First-principles data

We ran r²SCAN+rVV10 with HSE06 band edges on C2/c LuNbO4(110) on P63/mmc Na3P(10-11) and found that its valence band lineup (LuNbO4 measured from Na3P) is -3.44 eV and its conduction band lineup (LuNbO4 measured from Na3P) is 0.61 eV.
When MoSeS/WTeS bilayer is calculated with r²SCAN+rVV10 with HSE06 band edges, the conduction band lineup (MoSeS measured from WTeS) is 0.036 eV.
When GaP(110) covered by Pb is calculated with r²SCAN with HSE06 band edges (remark: this method failed a lab check: a barrier's change between two contacts on one III–V crystal; this method failed a lab check: a barrier's change between two nitrides or other such compounds on Si or Ge), the Schottky barrier Φn is 1.45 eV and the Schottky barrier Φp is 0.78 eV.
We ran r²SCAN with HSE06 band edges on GdB6 on 4H-SiC(0001) (remark: this method failed its lab check; 4f levels left out) and found that its Schottky barrier Φn is 0.37 eV and its Schottky barrier Φp is 2.77 eV.
We ran r²SCAN+rVV10 with HSE06 band edges on SrMg2As2(0001) covered by NbIr3(110) (remark: this method failed a lab check: a barrier's change between two metals on one substrate) and found that its Schottky barrier Φn is 0.78 eV and its Schottky barrier Φp is 1.08 eV.
When LaYO3(100) covered by RuAl(110) is calculated with r²SCAN+rVV10 with HSE06 band edges (remark: this method failed a lab check: a barrier's change between two metals on one substrate), the Schottky barrier Φn is 2.49 eV and the Schottky barrier Φp is 3.87 eV.
We ran r²SCAN+rVV10 with HSE06 band edges on YOF(0001) on a hexagonal BN(0001) substrate and found that its valence band lineup (YOF measured from BN) is -0.86 eV and its conduction band lineup (YOF measured from BN) is 0.28 eV.
When PtSeTe/WTeS bilayer is calculated with r²SCAN+rVV10 with HSE06 band edges, the conduction band lineup (PtSeTe measured from WTeS) is 0.558 eV.